Relaxed structures from a DFT study of these cases:
- N on Si's site with added H near the interface of Si3N4 on Si(001)
- N on Si's site near the interface of Si3N4 on Si(001)

They can include metastable forms and reference structures, such as a clean host or a free molecule. Learned potentials proposed many of the starting structures, and made any amorphous part.

A periodic cell (H18N73Si162, charge +1), relaxed in r2SCAN:
253
Lattice="11.5491 0 0 0 11.5491 0 0.5542 0.4135 28.1478" pbc="T T T"
N 6.865 3.513 0.032
Si 6.574 8.934 0.048
N 11.41 5.014 0.087
N 6.555 10.624 0.114
H 0.113 5.975 0.283
N 4.044 3.925 0.454
N 4.158 0.201 0.561
Si 9.718 0.436 0.819
Si 9.933 4.531 0.981
Si 9.735 8.45 0.977
Si 2.486 3.45 1.147
Si 5.644 3.78 1.219
Si 2.55 11.504 1.239
Si 2.813 7.7 1.351
Si 5.644 11.392 1.412
Si 5.216 7.808 1.55
Si 9.967 2.339 2.242
Si 2.125 5.637 2.373
Si 9.774 6.356 2.392
Si 5.885 5.781 2.525
Si 9.638 10.166 2.515
Si 5.987 1.889 2.584
Si 2.158 9.614 2.597
Si 2.265 1.785 2.71
Si 5.718 9.65 2.939
Si 8.027 2.114 3.747
Si 0.178 6.006 3.742
Si 0.198 2.099 3.819
Si 7.872 6.004 3.793
Si 0.095 9.826 3.823
Si 3.969 5.728 3.912
Si 7.824 9.793 3.986
Si 4.141 1.885 4.069
Si 3.842 9.688 4.241
Si 7.909 4.026 5.143
Si 0.153 0.175 5.243
Si 0.169 4.053 5.155
Si 0.151 7.857 5.216
Si 7.88 0.218 5.259
Si 4.039 3.876 5.322
Si 3.945 7.65 5.349
Si 7.839 7.821 5.288
Si 3.996 11.626 5.516
Si 2.062 3.966 6.597
Si 6.002 3.964 6.597
Si 9.796 3.991 6.554
Si 9.776 7.767 6.638
Si 2.01 0.146 6.73
Si 5.996 0.127 6.724
Si 9.785 0.121 6.653
Si 2.031 7.771 6.672
Si 5.915 7.763 6.655
Si 2.033 2.097 8.035
Si 5.948 2.085 8.031
Si 9.766 2.099 7.974
Si 2.069 5.841 8.022
Si 5.94 5.842 8.022
Si 9.767 5.827 8.036
Si 2.066 9.705 8.017
Si 5.947 9.692 8.017
Si 9.762 9.701 8.008
Si 3.992 2.076 9.372
Si 7.859 2.093 9.395
Si 11.661 2.098 9.376
Si 4.01 5.825 9.395
Si 7.813 5.816 9.434
Si 11.718 5.802 9.384
Si 4.01 9.704 9.371
Si 7.832 9.679 9.416
Si 11.697 9.656 9.367
Si 11.669 11.655 10.6
Si 11.694 7.706 10.739
Si 3.991 7.753 10.744
Si 3.996 11.663 10.679
Si 7.815 11.689 10.687
Si 4.013 3.931 10.847
Si 11.749 3.952 10.847
Si 7.815 7.733 10.796
Si 7.763 3.931 10.906
Si 2.022 11.636 11.946
Si 9.775 11.629 11.957
Si 9.781 4.055 12.12
Si 2.067 7.659 12.117
Si 9.774 7.723 12.104
Si 5.895 11.721 12.081
Si 5.866 7.712 12.175
Si 2.154 3.863 12.288
Si 5.799 3.825 12.414
Si 9.888 2.034 13.22
Si 1.949 9.7 13.236
Si 9.764 9.711 13.316
Si 5.904 9.775 13.313
Si 2.236 1.794 13.553
Si 9.765 5.907 13.63
Si 2.107 5.808 13.673
Si 5.814 5.83 13.694
Si 5.898 1.784 13.882
Si 3.874 10.064 14.442
Si 8.059 2.005 14.581
Si 11.732 1.956 14.609
Si 7.856 9.736 14.643
Si 11.645 9.736 14.7
Si 7.784 5.896 14.98
Si 11.72 5.904 15.02
Si 3.944 5.977 15.234
Si 3.532 0.714 15.389
N 5.187 1.318 15.555
Si 3.978 8.277 15.865
Si 8.099 11.68 15.914
Si 11.593 11.68 16.029
Si 7.906 3.782 16.072
Si 11.729 3.762 16.077
Si 7.721 7.963 16.18
Si 11.764 7.975 16.258
Si 6.126 0.509 16.954
H 9.614 9.831 17.178
Si 1.97 0.339 17.3
Si 9.816 3.161 17.307
Si 2.292 8.737 17.336
Si 5.748 8.777 17.26
Si 9.753 0.695 17.381
Si 3.979 4.388 17.392
Si 9.694 8.342 17.352
Si 6.179 3.351 17.604
N 5.55 10.524 17.583
Si 1.784 3.349 17.754
N 2.188 10.344 18.183
H 4.709 10.618 18.157
N 6.23 1.672 18.299
N 1.619 1.683 18.456
N 2.725 7.47 18.479
N 5.531 7.802 18.718
N 9.837 4.044 18.871
N 6.715 4.432 18.916
N 1.306 4.595 18.927
H 11.545 7.244 18.928
N 4.044 5.163 19.198
H 6.405 7.527 19.156
Si 4.164 6.998 19.339
N 11.196 9.912 19.419
Si 1.339 7.405 19.514
Si 9.983 11.172 19.456
Si 9.871 8.737 19.646
Si 8.262 4.117 19.654
Si 1.311 10.218 19.737
Si 11.33 4.289 19.769
Si 0.816 1.402 20.048
Si 6.422 1.712 20.095
Si 5.437 4.345 20.121
Si 2.431 4.965 20.229
N 8.835 10.1 20.184
N 10.725 0.881 20.287
H 10.093 1.647 20.5
N 7.838 2.639 20.541
N 1.712 8.801 20.494
N 5.124 2.751 20.609
N 0.543 2.968 20.639
N 1.738 6.399 20.79
N 1.66 11.58 20.77
H 6.223 8.86 20.876
H 4.03 10.284 20.855
N 9.32 7.765 20.997
N 8.418 5.056 21.093
N 4.155 7.165 21.109
N 10.974 5.087 21.285
N 6.004 0.595 21.412
H 6.549 5.823 21.546
Si 2.597 7.778 21.501
N 5.782 5.161 21.579
Si 8.392 9.234 21.624
N 3.132 4.415 21.717
Si 9.617 6.162 21.7
N 6.66 9.257 21.706
N 4.026 10.418 21.867
Si 11.271 3.497 22.035
Si 8.326 3.572 21.96
Si 4.929 1.83 22.092
Si 4.302 5.732 22.179
Si 2.694 11.503 22.213
N 3.214 1.613 22.303
N 9.809 2.756 22.34
Si 5.742 10.612 22.259
H 11.604 8.827 22.546
Si 2.537 3.133 22.776
H 11.039 11.579 22.796
N 11.333 7.986 23.044
N 2.444 8.103 23.088
N 0.859 3.057 23.189
N 8.983 9.527 23.258
N 9.327 6.411 23.431
N 8.021 3.799 23.674
N 8.254 0.938 23.844
N 5.474 2.039 23.767
Si 9.848 8.077 23.849
N 2.133 10.863 23.785
N 10.918 11.512 23.806
Si 9.136 2.406 23.877
N 4.25 5.955 23.879
Si 1.141 7.446 23.917
N 6.084 10.838 23.97
N 1.395 5.8 24.056
H 4.476 7.936 24.196
Si 9.255 11.075 24.189
N 3.125 3.546 24.309
Si 2.708 9.269 24.302
Si 6.618 0.891 24.428
H 0.63 5.29 24.493
Si 8.413 5.311 24.473
Si 2.853 5.208 24.725
N 4.341 8.83 24.658
Si 12.023 2.756 24.817
Si 0.826 11.545 24.768
N 7.066 6.292 24.867
N 10.316 2.519 25.033
Si 4.489 2.793 25.031
Si 5.517 5.641 25.002
N 1.443 8.45 25.308
Si 5.594 9.776 25.26
N 1.322 1.495 25.515
N 10.131 8.393 25.565
N 5.255 4.135 25.762
N 11.971 4.098 25.876
N 8.832 10.833 25.86
N 9.12 4.855 26.006
N 11.918 10.717 26.142
N 6.597 1.008 26.173
Si 10.334 3.713 26.234
N 3.945 1.735 26.287
N 7.008 8.833 26.269
Si 11.697 9.038 26.262
Si 6.791 7.069 26.431
Si 8.845 9.219 26.363
N 2.835 5.326 26.463
N 5.212 6.511 26.549
N 4.764 10.584 26.482
Si 2.327 1.716 26.932
Si 5.05 0.632 26.985
H 4.08 10.023 26.975
Si 8.014 11.93 27.035
Si 1.433 4.574 27.149
Si 4.462 5.05 27.057
H 10.304 3.222 27.609
Si 8.592 5.06 27.679
N 7.81 6.567 27.675
Si 12.011 11.074 27.827
N 9.046 1.312 27.914
N 2.071 3.178 27.927
N 11.619 9.245 28.026
N 2.05 11.883 27.987
H 7.764 2.96 28.134
H 8.4 7.293 28.072
H 2.981 8.286 28.067
N 8.858 8.99 28.071

A periodic cell (H18N73Si162, net moment 1 μB), relaxed in r2SCAN:
253
Lattice="11.5491 0 0 0 11.5491 0 0.5542 0.4135 28.1478" pbc="T T T"
N 6.862 3.534 0.039
Si 6.569 8.95 0.045
N 11.406 5.03 0.092
N 6.562 10.638 0.13
H 0.107 5.995 0.272
N 4.035 3.945 0.469
N 4.155 0.216 0.576
Si 9.717 0.459 0.806
Si 9.928 4.556 0.983
Si 9.725 8.471 0.973
Si 2.477 3.469 1.15
Si 5.637 3.804 1.221
Si 2.546 11.523 1.244
Si 2.802 7.73 1.342
Si 5.644 11.413 1.418
Si 5.203 7.837 1.547
Si 9.959 2.37 2.229
Si 2.111 5.67 2.363
Si 9.762 6.389 2.383
Si 5.871 5.812 2.518
Si 9.623 10.203 2.494
Si 5.979 1.92 2.585
Si 2.146 9.642 2.592
Si 2.255 1.812 2.711
Si 5.702 9.677 2.938
Si 8.02 2.165 3.735
Si 0.164 6.058 3.728
Si 0.186 2.149 3.805
Si 7.858 6.052 3.778
Si 0.078 9.879 3.796
Si 3.952 5.777 3.903
Si 7.809 9.848 3.961
Si 4.13 1.934 4.066
Si 3.826 9.736 4.233
Si 0.153 4.108 5.135
Si 7.902 4.082 5.129
Si 0.136 0.226 5.216
Si 7.866 0.272 5.236
Si 0.126 7.924 5.187
Si 4.022 3.929 5.316
Si 3.923 7.703 5.339
Si 7.819 7.885 5.252
Si 3.979 0.126 5.506
Si 9.789 4.06 6.542
Si 9.771 0.184 6.621
Si 2.037 4.032 6.582
Si 5.992 4.031 6.578
Si 1.995 7.847 6.642
Si 5.903 7.839 6.623
Si 9.745 7.856 6.598
Si 1.987 0.204 6.705
Si 5.985 0.19 6.7
Si 9.756 2.153 7.945
Si 5.939 2.149 8.002
Si 2.004 2.154 8.005
Si 2.021 5.927 7.987
Si 5.931 5.928 7.983
Si 9.744 5.934 7.985
Si 2.033 9.774 7.998
Si 5.936 9.761 7.994
Si 9.732 9.782 7.984
Si 3.97 2.154 9.32
Si 3.979 5.949 9.315
Si 11.658 9.732 9.346
Si 3.99 9.785 9.33
Si 7.853 2.152 9.364
Si 11.64 2.151 9.356
Si 7.812 5.915 9.387
Si 11.665 5.933 9.352
Si 7.813 9.779 9.405
Si 3.974 0.193 10.63
Si 11.623 0.161 10.603
Si 7.768 0.234 10.71
Si 3.957 4.062 10.717
Si 11.646 4.057 10.75
Si 3.99 7.851 10.71
Si 7.766 4.018 10.825
Si 7.84 7.827 10.758
Si 11.696 7.82 10.758
Si 2.015 11.714 11.907
Si 9.734 11.679 11.984
Si 5.811 0.316 12.097
Si 2.053 4.083 12.09
Si 9.739 4.07 12.119
Si 2.098 7.836 12.128
Si 5.895 7.845 12.107
Si 9.77 7.787 12.121
Si 5.775 4.004 12.216
Si 1.974 2.064 13.226
Si 9.728 2.059 13.284
Si 2.061 9.865 13.335
Si 5.953 9.876 13.296
Si 9.775 9.762 13.362
Si 2.12 5.928 13.59
Si 5.878 5.94 13.558
Si 9.787 5.925 13.608
Si 5.601 2.137 13.728
Si 7.778 2.022 14.564
Si 11.673 2.023 14.593
Si 4.035 10.131 14.58
Si 7.851 9.751 14.688
Si 11.696 9.784 14.712
Si 7.803 5.854 14.935
Si 11.759 5.932 14.992
Si 4.032 5.89 15.054
N 4.476 2.136 15.198
Si 4.126 8.254 15.945
Si 7.88 11.721 15.949
Si 4.118 0.548 16.039
Si 11.655 11.728 16.015
Si 7.919 3.75 16.091
Si 11.752 3.795 16.089
Si 7.779 7.879 16.153
Si 11.847 7.989 16.246
Si 4.165 3.512 16.418
H 9.62 9.799 17.136
Si 2.037 0.292 17.349
Si 9.717 0.689 17.295
Si 9.845 3.161 17.284
Si 9.753 8.311 17.311
Si 2.387 8.689 17.373
Si 6.053 11.716 17.396
Si 5.909 8.539 17.451
Si 6.254 3.2 17.661
Si 1.861 3.272 17.694
N 6.036 10.141 18.176
N 2.179 10.285 18.203
N 6.357 1.541 18.477
N 1.64 1.638 18.472
N 2.804 7.435 18.52
N 5.681 7.38 18.725
H 6.409 6.672 18.773
N 9.852 4.004 18.872
N 6.699 4.341 18.949
N 1.398 4.506 18.908
H 11.614 7.183 18.884
H 6.739 10.1 18.923
N 4.062 5.091 19.409
Si 4.209 6.828 19.388
N 11.182 9.902 19.413
Si 9.97 11.165 19.404
Si 1.392 7.338 19.512
Si 9.868 8.723 19.614
Si 8.276 4.075 19.675
Si 11.385 4.252 19.743
Si 1.303 10.167 19.75
Si 0.815 1.37 20.045
N 8.801 10.085 20.13
N 10.707 0.869 20.249
Si 6.47 1.687 20.23
Si 5.412 4.303 20.181
Si 2.515 4.889 20.24
H 10.083 1.649 20.432
N 1.685 8.744 20.509
N 7.872 2.628 20.622
N 5.152 2.706 20.698
N 0.547 2.931 20.65
N 1.783 6.334 20.787
N 1.643 11.541 20.785
H 4.042 10.253 20.869
N 9.34 7.767 20.984
H 6.162 8.661 21.041
N 8.435 5.059 21.088
N 4.188 7.171 21.169
N 10.997 5.073 21.257
N 6.035 0.565 21.513
Si 2.611 7.73 21.508
H 6.549 5.803 21.596
Si 8.389 9.22 21.598
N 5.816 5.107 21.66
Si 9.641 6.157 21.681
N 6.661 9.225 21.728
N 3.125 4.379 21.799
N 4.026 10.399 21.881
Si 11.286 3.494 22.036
Si 8.336 3.601 21.997
Si 4.921 1.799 22.154
Si 4.317 5.707 22.204
Si 2.689 11.478 22.219
Si 5.738 10.574 22.292
N 3.206 1.58 22.355
N 9.821 2.79 22.385
H 11.613 8.784 22.498
Si 2.537 3.111 22.825
H 11.044 11.573 22.801
N 11.329 7.976 23.042
N 2.432 8.088 23.095
N 0.853 3.042 23.21
N 8.992 9.541 23.235
N 9.322 6.415 23.42
N 8.018 3.81 23.707
N 5.467 2.035 23.818
Si 9.842 8.085 23.833
N 2.124 10.846 23.797
N 10.916 11.524 23.811
N 8.248 0.946 23.86
Si 9.133 2.416 23.902
N 4.244 5.949 23.91
Si 1.13 7.434 23.92
N 6.08 10.822 24.004
N 1.383 5.791 24.076
H 4.46 7.922 24.233
Si 9.253 11.082 24.183
Si 2.692 9.252 24.303
Si 6.612 0.882 24.446
N 3.109 3.532 24.367
H 0.619 5.28 24.509
Si 8.415 5.327 24.48
Si 2.848 5.205 24.738
N 4.324 8.824 24.682
Si 12.009 2.749 24.833
Si 0.826 11.544 24.77
N 7.065 6.301 24.887
Si 5.516 5.64 25.018
N 10.303 2.51 25.073
Si 4.488 2.796 25.069
N 1.428 8.438 25.315
Si 5.577 9.77 25.285
N 1.316 1.491 25.53
N 10.119 8.398 25.557
N 5.256 4.141 25.794
N 11.964 4.094 25.892
N 8.83 10.838 25.861
N 9.128 4.879 26.018
N 11.916 10.716 26.145
N 6.591 1.005 26.192
N 3.941 1.735 26.317
Si 10.328 3.723 26.251
N 6.999 8.84 26.284
Si 11.687 9.038 26.259
Si 6.786 7.076 26.445
Si 8.838 9.225 26.358
N 2.827 5.342 26.48
N 4.761 10.577 26.518
N 5.209 6.521 26.567
Si 2.321 1.722 26.941
Si 5.047 0.631 27.002
H 4.047 10.035 26.986
Si 8.014 11.938 27.038
Si 4.453 5.067 27.07
Si 1.428 4.583 27.155
H 10.295 3.255 27.635
Si 8.591 5.079 27.685
N 7.804 6.583 27.694
Si 12.007 11.08 27.824
N 9.041 1.333 27.907
N 2.065 3.188 27.936
N 11.612 9.252 28.029
N 2.044 11.891 27.997
H 7.752 2.979 28.133
H 8.399 7.311 28.079
H 2.97 8.323 28.06
N 8.852 9.002 28.068

A periodic cell (H18N73Si162, charge -1), relaxed in r2SCAN:
253
Lattice="11.5491 0 0 0 11.5491 0 0.5542 0.4135 28.1478" pbc="T T T"
N 6.859 3.539 0.039
Si 6.569 8.953 0.046
N 11.404 5.033 0.088
N 6.562 10.642 0.13
H 0.112 5.994 0.283
N 4.034 3.948 0.467
N 4.154 0.22 0.574
Si 9.715 0.463 0.809
Si 9.927 4.559 0.984
Si 9.725 8.474 0.973
Si 2.475 3.475 1.151
Si 5.635 3.808 1.223
Si 2.544 11.528 1.245
Si 2.799 7.737 1.342
Si 5.642 11.417 1.419
Si 5.2 7.841 1.545
Si 9.956 2.373 2.233
Si 2.109 5.677 2.365
Si 9.759 6.391 2.383
Si 5.866 5.816 2.518
Si 9.62 10.206 2.493
Si 5.975 1.924 2.587
Si 2.143 9.648 2.593
Si 2.252 1.818 2.712
Si 5.697 9.681 2.937
Si 8.014 2.169 3.739
Si 0.16 6.062 3.731
Si 0.183 2.153 3.809
Si 7.852 6.055 3.777
Si 0.075 9.884 3.798
Si 3.949 5.78 3.906
Si 7.803 9.853 3.961
Si 4.126 1.938 4.069
Si 3.822 9.74 4.235
Si 0.147 4.112 5.14
Si 7.895 4.086 5.132
Si 0.131 0.23 5.222
Si 7.859 0.275 5.238
Si 0.12 7.928 5.188
Si 7.809 7.887 5.25
Si 4.016 3.934 5.321
Si 3.916 7.707 5.343
Si 3.974 0.129 5.51
Si 9.781 4.065 6.546
Si 9.763 0.188 6.624
Si 2.031 4.034 6.589
Si 5.986 4.035 6.585
Si 1.989 7.849 6.646
Si 5.897 7.841 6.628
Si 9.734 7.858 6.592
Si 1.981 0.208 6.711
Si 5.978 0.193 6.706
Si 9.747 2.157 7.948
Si 1.996 2.157 8.014
Si 5.928 2.152 8.01
Si 2.013 5.931 7.993
Si 5.923 5.931 7.991
Si 9.736 5.943 7.986
Si 2.024 9.775 8.003
Si 5.926 9.765 8.001
Si 9.722 9.78 7.98
Si 3.963 2.156 9.333
Si 3.97 5.946 9.325
Si 11.643 9.736 9.343
Si 3.981 9.793 9.339
Si 7.844 2.155 9.37
Si 11.626 2.154 9.36
Si 7.806 5.916 9.395
Si 11.653 5.932 9.355
Si 7.807 9.784 9.409
Si 3.941 0.195 10.647
Si 11.614 0.157 10.6
Si 7.755 0.237 10.719
Si 3.928 4.064 10.734
Si 3.981 7.854 10.712
Si 7.755 4.019 10.835
Si 11.645 4.063 10.755
Si 7.834 7.832 10.765
Si 11.691 7.824 10.756
Si 1.974 0.231 11.923
Si 9.727 11.692 11.985
Si 5.794 0.334 12.101
Si 2.025 4.01 12.114
Si 9.734 4.061 12.119
Si 2.089 7.838 12.133
Si 9.768 7.791 12.125
Si 5.886 7.852 12.113
Si 5.758 3.995 12.222
Si 2.224 2.041 13.35
Si 9.757 2.062 13.309
Si 2.056 9.89 13.307
Si 5.944 9.889 13.298
Si 9.777 9.772 13.361
Si 2.117 5.905 13.566
Si 5.872 5.938 13.558
Si 9.79 5.921 13.606
Si 5.558 2.14 13.749
Si 7.769 2.027 14.547
Si 11.766 2.025 14.531
Si 4.021 10.16 14.577
Si 7.85 9.761 14.685
Si 11.706 9.794 14.707
Si 7.804 5.853 14.932
Si 11.77 5.923 14.987
Si 4.022 5.894 15.052
N 4.615 2.14 15.336
Si 4.128 8.272 15.933
Si 7.882 11.734 15.945
Si 11.676 11.754 15.992
Si 4.136 0.55 16.069
Si 7.921 3.746 16.085
Si 11.767 3.773 16.069
Si 7.78 7.882 16.145
Si 11.852 7.989 16.233
Si 4.191 3.53 16.466
H 9.627 9.801 17.142
Si 2.047 0.294 17.345
Si 9.733 0.694 17.277
Si 9.855 3.162 17.27
Si 9.757 8.311 17.301
Si 5.914 8.545 17.447
Si 2.389 8.693 17.368
Si 6.064 11.711 17.405
Si 6.263 3.21 17.663
Si 1.872 3.275 17.688
N 6.063 10.137 18.192
N 2.181 10.286 18.207
N 6.368 1.546 18.483
N 1.646 1.64 18.476
N 2.81 7.442 18.523
H 6.4 6.654 18.74
N 5.688 7.38 18.721
N 9.863 4.006 18.87
N 1.406 4.509 18.911
H 11.618 7.186 18.889
H 6.793 10.086 18.913
N 6.716 4.349 18.959
N 4.072 5.101 19.42
Si 4.216 6.837 19.386
N 11.186 9.904 19.416
Si 9.976 11.169 19.387
Si 1.397 7.343 19.511
Si 9.873 8.724 19.605
Si 8.29 4.077 19.674
Si 11.394 4.254 19.739
Si 1.307 10.169 19.745
Si 0.818 1.372 20.038
N 8.805 10.087 20.122
N 10.709 0.868 20.249
Si 6.479 1.694 20.227
Si 5.427 4.313 20.181
Si 2.522 4.895 20.238
H 10.085 1.651 20.414
N 1.685 8.749 20.514
N 7.882 2.631 20.626
N 5.163 2.717 20.704
N 0.55 2.932 20.65
N 1.789 6.339 20.789
N 1.644 11.543 20.787
H 4.043 10.249 20.871
N 9.348 7.772 20.985
H 6.174 8.681 21.024
N 8.444 5.062 21.091
N 4.194 7.18 21.172
N 11.005 5.076 21.257
N 6.04 0.573 21.516
Si 2.614 7.734 21.507
H 6.553 5.816 21.599
Si 8.397 9.227 21.589
N 5.824 5.116 21.666
Si 9.649 6.16 21.678
N 6.667 9.231 21.727
N 3.128 4.385 21.801
N 4.031 10.405 21.881
Si 11.291 3.497 22.032
Si 8.342 3.606 21.997
Si 4.927 1.807 22.152
Si 4.322 5.714 22.201
Si 2.691 11.484 22.213
Si 5.743 10.581 22.287
N 3.211 1.585 22.355
N 9.827 2.797 22.391
H 11.615 8.776 22.48
Si 2.541 3.116 22.822
H 11.046 11.581 22.799
N 11.333 7.982 23.044
N 2.435 8.092 23.095
N 0.857 3.047 23.21
N 8.995 9.547 23.233
N 9.325 6.42 23.421
N 8.021 3.814 23.709
N 5.469 2.04 23.82
Si 9.844 8.091 23.829
N 2.128 10.852 23.796
N 10.918 11.53 23.81
N 8.251 0.951 23.862
Si 9.137 2.421 23.903
N 4.247 5.954 23.91
Si 1.134 7.44 23.919
N 6.084 10.826 24.003
N 1.385 5.797 24.077
H 4.462 7.928 24.229
Si 9.255 11.086 24.181
Si 2.695 9.258 24.3
Si 6.614 0.887 24.445
N 3.111 3.536 24.367
H 0.621 5.285 24.507
Si 8.418 5.33 24.479
Si 2.85 5.21 24.736
N 4.326 8.828 24.682
Si 12.011 2.754 24.831
Si 0.829 11.548 24.768
N 7.067 6.303 24.888
Si 5.518 5.644 25.017
N 10.305 2.513 25.075
Si 4.489 2.8 25.068
N 1.43 8.444 25.315
Si 5.579 9.774 25.282
N 1.317 1.496 25.529
N 10.12 8.403 25.555
N 5.257 4.145 25.795
N 11.966 4.099 25.89
N 8.831 10.842 25.86
N 9.129 4.881 26.018
N 11.916 10.722 26.143
N 6.592 1.008 26.191
N 3.942 1.739 26.316
Si 10.33 3.726 26.251
N 7 8.844 26.282
Si 11.688 9.044 26.257
Si 6.788 7.08 26.444
Si 8.839 9.229 26.357
N 2.828 5.347 26.479
N 4.762 10.582 26.515
N 5.211 6.525 26.567
Si 2.321 1.727 26.94
Si 5.048 0.635 27.002
H 4.051 10.038 26.985
Si 8.014 11.941 27.037
Si 4.454 5.071 27.07
Si 1.429 4.588 27.153
H 10.302 3.259 27.635
Si 8.591 5.082 27.686
N 7.806 6.586 27.692
Si 12.006 11.086 27.824
N 9.042 1.337 27.905
N 2.065 3.193 27.934
N 11.611 9.258 28.026
N 2.044 11.895 27.995
H 7.75 2.984 28.134
H 8.399 7.314 28.08
H 2.968 8.33 28.059
N 8.852 9.006 28.066
